Relaxed structures from a DFT study of Ta substituting for Al at the Σ5 (310)[001] symmetric tilt grain boundary in θ-CuAl2

They can include metastable forms and reference structures, such as a clean host or a free molecule. Learned potentials proposed many of the starting structures, and made any amorphous part.

A bicrystal and its third vector (Al111Cu56Ta), relaxed in r2SCAN:
168
Lattice="9.5995 0 0.0001 -2.3999 9.4891 0.0001 0.0003 0.0004 26.6806" pbc="T T T"
Cu 1.18 1.06 0.001
Cu 3.586 1.058 0.001
Cu 5.978 1.058 0.001
Cu 8.384 1.058 0.001
Al -0.017 3.392 0.001
Al 4.781 3.394 0.001
Al 2.382 5.228 0.001
Al 7.178 5.23 0.001
Al -0.018 6.384 0.001
Al 4.779 6.391 0.001
Al 2.38 8.302 0.001
Al 7.18 8.307 0.001
Al -0.018 8.803 1.514
Al 4.78 8.808 1.52
Al 7.183 2.551 1.646
Al 2.383 2.549 1.651
Cu -1.19 4.743 1.984
Cu 1.157 4.74 1.988
Cu 3.608 4.743 1.988
Cu 5.955 4.742 1.989
Al -0.019 0.728 2.247
Al 4.782 0.73 2.249
Al 2.382 6.945 2.272
Al 7.181 6.945 2.271
Al -0.019 3.116 3.517
Al 4.78 3.116 3.519
Al -0.016 6.299 3.614
Al 4.779 6.3 3.62
Cu -1.214 8.558 3.788
Cu 1.178 8.56 3.789
Cu 3.584 8.56 3.792
Cu 5.976 8.56 3.791
Al 2.38 1.3 4.089
Al 7.181 1.302 4.075
Al 2.382 4.499 4.218
Al 7.184 4.499 4.215
Al 2.385 6.934 5.377
Al 7.176 6.929 5.377
Al -0.02 0.589 5.467
Al 4.782 0.598 5.465
Cu 1.183 2.831 5.743
Cu 3.579 2.836 5.743
Cu 5.984 2.833 5.731
Cu 8.379 2.826 5.732
Al -0.018 5.074 5.991
Al 4.782 5.082 6.004
Al -0.017 8.287 6.045
Al 4.779 8.302 6.06
Al 2.385 1.183 7.284
Al 7.177 1.203 7.306
Al 7.181 4.416 7.335
Al 2.38 4.41 7.367
Cu -1.216 6.65 7.604
Cu 1.181 6.653 7.602
Cu 3.581 6.667 7.617
Cu 5.981 6.664 7.622
Al 2.388 8.904 7.875
Al 7.177 8.896 7.884
Al -0.016 2.558 7.969
Al 4.782 2.561 7.967
Al -0.012 4.997 9.135
Al 4.776 5.003 9.134
Al -0.016 8.189 9.249
Al 4.777 8.212 9.268
Cu 1.185 0.919 9.528
Cu 3.586 0.927 9.529
Cu 5.984 0.967 9.586
Cu 8.376 0.958 9.582
Al 7.178 3.216 9.729
Al 2.388 3.169 9.767
Al 2.377 6.391 9.822
Al 7.196 6.388 9.826
Al 0.035 2.566 11.076
Al 4.734 2.58 11.111
Al 2.374 8.763 11.083
Al 7.197 8.773 11.093
Cu 1.211 4.762 11.347
Cu 3.556 4.779 11.342
Cu 6.017 4.775 11.349
Cu 8.355 4.749 11.365
Al -0.025 6.942 11.668
Al 4.793 6.974 11.695
Al 2.389 0.637 11.787
Al 7.179 0.745 11.85
Al 0.088 1.195 13.341
Al 4.7 1.161 13.341
Ta 2.424 2.997 13.344
Al 7.172 3.184 13.341
Al 0.005 4.254 13.341
Al 4.781 4.36 13.341
Al 2.378 6.054 13.341
Al 7.178 6.118 13.341
Cu -1.225 8.394 13.341
Cu 1.193 8.354 13.341
Cu 3.579 8.461 13.341
Cu 5.988 8.501 13.341
Al 7.18 0.745 14.832
Al 2.389 0.636 14.896
Al -0.026 6.942 15.014
Al 4.793 6.974 14.988
Cu 8.355 4.75 15.318
Cu 1.211 4.764 15.336
Cu 3.557 4.78 15.341
Cu 6.017 4.776 15.333
Al 0.035 2.567 15.606
Al 4.735 2.58 15.572
Al 2.374 8.763 15.6
Al 7.197 8.773 15.59
Al 2.389 3.17 16.914
Al 2.378 6.391 16.861
Al 7.196 6.389 16.857
Al 7.178 3.216 16.953
Cu 5.985 0.967 17.096
Cu 8.376 0.958 17.1
Cu 1.185 0.919 17.155
Cu 3.586 0.927 17.153
Al -0.016 8.19 17.434
Al 4.777 8.213 17.415
Al -0.012 4.997 17.548
Al 4.777 5.004 17.548
Al -0.016 2.559 18.714
Al 4.782 2.562 18.715
Al 2.388 8.904 18.808
Al 7.177 8.896 18.799
Cu -1.216 6.651 19.079
Cu 1.181 6.653 19.08
Cu 3.581 6.668 19.066
Cu 5.981 6.664 19.061
Al 2.38 4.411 19.316
Al 7.181 4.416 19.348
Al 2.386 1.183 19.399
Al 7.177 1.204 19.376
Al -0.017 8.288 20.638
Al 4.78 8.303 20.623
Al -0.018 5.074 20.691
Al 4.782 5.083 20.679
Cu 1.183 2.832 20.939
Cu 3.58 2.837 20.939
Cu 5.984 2.833 20.952
Cu 8.379 2.826 20.951
Al -0.02 0.59 21.216
Al 4.782 0.598 21.218
Al 2.385 6.935 21.306
Al 7.176 6.93 21.306
Al 2.382 4.499 22.465
Al 7.184 4.5 22.467
Al 2.381 1.301 22.594
Al 7.181 1.303 22.608
Cu -1.214 8.559 22.895
Cu 1.178 8.561 22.894
Cu 3.584 8.561 22.89
Cu 5.976 8.561 22.891
Al -0.016 6.3 23.068
Al 4.78 6.301 23.063
Al -0.019 3.117 23.165
Al 4.78 3.117 23.164
Al -0.018 0.729 24.435
Al 4.782 0.731 24.433
Al 2.382 6.946 24.411
Al 7.182 6.946 24.412
Cu -1.19 4.744 24.699
Cu 1.157 4.741 24.694
Cu 3.608 4.743 24.694
Cu 5.956 4.743 24.693
Al 2.384 2.55 25.031
Al 7.184 2.552 25.037
Al -0.017 8.804 25.168
Al 4.781 8.809 25.163

A bicrystal and its third vector (Al55Cu28Ta), relaxed in r2SCAN:
84
Lattice="4.7997 0 0 2.3999 9.4891 -0.0001 -0.0001 -0.0003 26.6545" pbc="T T T"
Cu 1.193 1.044 0.002
Cu 3.6 1.044 0.002
Al 4.797 3.381 0.002
Al 2.397 5.212 0.002
Al 4.797 6.372 0.001
Al 2.397 8.289 0.002
Al 4.797 8.793 1.515
Al 2.397 2.534 1.648
Cu 3.622 4.727 1.989
Cu 5.971 4.727 1.989
Al 4.797 0.719 2.246
Al 2.397 6.932 2.272
Al 4.797 3.104 3.522
Al 4.797 6.293 3.609
Cu 3.6 8.551 3.786
Cu 5.993 8.551 3.786
Al 2.397 1.292 4.08
Al 2.397 4.489 4.214
Al 2.397 6.918 5.367
Al 4.797 0.588 5.456
Cu 1.2 2.826 5.743
Cu 3.594 2.826 5.743
Al 4.797 5.073 5.991
Al 4.797 8.28 6.043
Al 2.397 1.178 7.289
Al 2.397 4.41 7.357
Cu 3.596 6.652 7.602
Cu 5.997 6.652 7.602
Al 2.397 8.897 7.87
Al 4.797 2.558 7.968
Al 4.796 5.01 9.137
Al 4.797 8.211 9.235
Cu 1.196 0.946 9.543
Cu 3.597 0.947 9.544
Al 2.396 3.19 9.777
Al 2.396 6.398 9.813
Al 4.796 2.598 11.096
Al 2.396 8.772 11.068
Cu 1.224 4.785 11.344
Cu 3.566 4.785 11.343
Al 4.794 6.974 11.649
Al 2.395 0.685 11.802
Al 4.794 1.217 13.329
Ta 2.391 3.029 13.328
Al 4.793 4.235 13.329
Al 2.395 6.051 13.329
Cu 3.583 8.415 13.329
Cu 6.007 8.414 13.329
Al 2.395 0.686 14.856
Al 4.794 6.974 15.009
Cu 1.224 4.785 15.314
Cu 3.566 4.785 15.315
Al 4.796 2.598 15.562
Al 2.396 8.772 15.59
Al 2.396 6.398 16.845
Al 2.396 3.19 16.881
Cu 1.196 0.946 17.115
Cu 3.597 0.947 17.114
Al 4.797 8.211 17.423
Al 4.796 5.009 17.521
Al 4.797 2.558 18.691
Al 2.397 8.897 18.788
Cu 3.597 6.652 19.056
Cu 5.997 6.652 19.056
Al 2.397 4.41 19.302
Al 2.397 1.178 19.369
Al 4.797 8.279 20.615
Al 4.797 5.073 20.667
Cu 1.2 2.826 20.916
Cu 3.594 2.826 20.916
Al 4.797 0.588 21.203
Al 2.397 6.918 21.291
Al 2.397 4.489 22.444
Al 2.397 1.292 22.578
Cu 3.6 8.55 22.871
Cu 5.993 8.55 22.872
Al 4.797 6.293 23.049
Al 4.797 3.104 23.136
Al 4.796 0.719 24.412
Al 2.397 6.932 24.386
Cu 3.622 4.727 24.669
Cu 5.971 4.727 24.669
Al 2.396 2.534 25.01
Al 4.796 8.793 25.143
